Simulation summary

crystal; space group; method; result
FeRh5Pd2; I4/mmm; DFT-r2SCAN; "free-carrier plasma frequency 5.17 eV; rms band velocity at the Fermi level 3.70 ×10⁵ m/s; bulk resistivity × electron mean free path 7.68 ×10⁻¹⁶ Ω m²; ωp,min 4.16 eV; plasma frequency along the direction where it is highest 5.60 eV; ρλ product along the best axis 6.71 ×10⁻¹⁶ Ω m²"
LaBN; Cmcm; DFT-r2SCAN; "reflectance at 450 nm 25 %; reflectance at 550 nm 31 %; reflectance at 633 nm 36 %; reflectance at 650 nm 37 %"